Formula & Symmetry & System & Method & Remark & Isotropic ¹¹⁹Sn hyperfine coupling constant A$_{iso}$ [MHz] & A$_{dip}$(¹¹⁹Sn) (A∥ = A$_{iso}$ + 2A_dip) [MHz] \\
\hline
rutile SnO2 & P42/mnm & Fe on Sn's site, charge +1, spin 3/2, about D2h symmetry, nucleus: Sn with 6 O at 2.05 to 2.15 Å, 3.72 Å from the atom with the most spin, mean of 4 alike & HSE06 hybrid DFT & the ground state is unsure; the isotropic part lacks core polarization & -31.5 & -0.77 \\